Computed values

The initial uptake of (ethylcyclopentadienyl)(pyrrolyl)ruthenium with no inhibitor on bare Cu(111) vs. methylated amorphous SiO2 standing in for SiOCH, σ(Si-CH3) = 2.8 nm⁻², σ(OH) = 1.4 nm⁻² (10 Pa precursor partial pressure) was studied in transition-state theory on optB88-vdW//r²SCAN+rVV10 (no better than guessing on published processes) (remark: r2SCAN+rVV10 missed its lab check on sticking probabilities; first steps on ideal surfaces, not a film's selectivity; one patch of a glass that a learned potential made; the limits are for a further step that takes 1 s or no time; the slab may have a lower form; this approach missed its lab check on selectivity; uptake on Cu(111) may be too high), where its lower limit of log10 of the uptake rate on Cu(111) over that on SiOCH (150 °C) equals 2.9, its lower limit of log10 of the uptake rate on Cu(111) over that on SiOCH (250 °C) equals 0.7, its lower limit of log10 of the uptake rate on Cu(111) over that on SiOCH (350 °C) equals 0.0, its upper limit of log10 of the uptake rate on Cu(111) over that on SiOCH (150 °C) equals 10.0, its upper limit of log10 of the uptake rate on Cu(111) over that on SiOCH (250 °C) equals 4.6 and its upper limit of log10 of the uptake rate on Cu(111) over that on SiOCH (350 °C) equals 3.3.